[r2SCAN+D3(BJ)] WMoS2Te2 [Cm], sheet, 2 layers (remark: doubtful): electron affinity = 3.28 eV
[hybrid DFT (HSE06)] 4H-SiC, nitrogen substituting for carbon (site 2 of 2), 1-in-16 replacement (remark: doubtful): net spin moment of the cell = 0.500 μB, largest spin moment on one atom = 0.006 μB